Computed values

Ca8Bi5S (I-4), In substituting for Bi (site 1 of 2), 1 in 10 / optB88-vdW (remark: doubtful: it includes the strain energy of another functional's geometry) / substitutional energy 1.45 eV
CaMgZn2Al2 intermetallic (P-3m1), substitutional Hg impurity at the Zn site, substituted fraction x = 1/12 / r²SCAN / substitutional energy -0.14 eV
AlScO3 perovskite (Pnma), substitutional S impurity at the O site (site 2 of 2), substituted fraction x = 1/24 / LDA (remark: doubtful: it includes the strain energy of another functional's geometry) / substitutional energy 5.85 eV
barium strontium platinum oxide (Ba3SrPt2O9) (P-3m1), substitutional Ca impurity at the Ba site (9-fold site), substituted fraction x = 1/6 / BEEF-vdW (remark: doubtful: it includes the strain energy of another functional's geometry) / substitutional energy 0.87 eV
zirconium tin selenide (ZrSn3Se8) (P-1), substitutional I impurity at the Se site (site 1 of 4), substituted fraction x = 1/16 / MS-PBEl (remark: doubtful: it includes the strain energy of another functional's geometry) / substitutional energy -0.24 eV
Pt2Cu5Zn intermetallic (Pbam), substitutional Ga impurity at the Cu site (site 3 of 3), substituted fraction x = 1/20 / optB86b-vdW (remark: doubtful: it includes the strain energy of another functional's geometry) / substitutional energy -0.78 eV
CdAg2SiS4 (Pmn2_1), substitutional vanadium impurity at the Cd site, substituted fraction x = 1/4 / HSE / substitutional energy -0.70 eV
NiSiP2 (P3m1), substitutional Ga impurity at the Si site, substituted fraction x = 1/9 / PET-OMAD-S (machine-learned potential) / substitutional energy 0.18 eV
IrPd3Al4 intermetallic (R3), substitutional Ag impurity at the Ir site, substituted fraction x = 1/4 / GGA-PBEsol / substitutional energy 1.00 eV
Ba2GaSn6 intermetallic (Fm-3m), substitutional Al impurity at the Ga site, substituted fraction x = 1/4 / vdW-DF-cx (remark: doubtful: it includes the strain energy of another functional's geometry) / substitutional energy 0.10 eV
Rh5Sn3 intermetallic (Cmmm), substitutional Ga impurity at the Sn site (8-fold site), substituted fraction x = 1/12 / r²SCAN+SOC (remark: doubtful: it includes the strain energy of another functional's geometry) / substitutional energy -0.40 eV
L21 AlCo2Ta, substitutional Pd impurity at the Co site, substituted fraction x = 1/16 / r²SCAN / substitutional energy 0.23 eV